Calculated properties

compound; symmetry; method; result
TiNbCSn; P-6m2; GGA-PBEsol; DOS within ~0.4 eV of E_F 0.523 states/eV per atom
GeSi₁₁; P31m; r2SCAN meta-GGA; "unit-cell parameter a 6.658 Å; c-axis length 6.361 Å"